crystal, system, functional, remark, result
6-layer stack of InSe in AbbA BccB AbbA BccB AbbA BccB stacking, "sites lettered from the bottom, anions in capitals", optB86b-vdW, not checked against measurements, lattice constant (fixed at the lone layer's) 4.022 Å; interlayer binding energy (per interface) 18.84 meV/Å²; electrostatic potential step (vacuum above minus below) -8.0 mV; out-of-plane 2D polarization (positive upward) -0.071 pC/m
three-layer WS₂/MoS₂/WS₂ van der Waals heterostructure with the bottom-to-top stacking sequence AbA BaB AbA, "sites lettered from the bottom, anions in capitals, strained to a common lattice", optB86b-vdW, not checked against measurements, lattice constant 3.166 Å; interlayer binding energy (per interface) 25.35 meV/Å²; electrostatic potential step (vacuum above minus below) 0.0 mV; out-of-plane 2D polarization (positive upward) 0.000 pC/m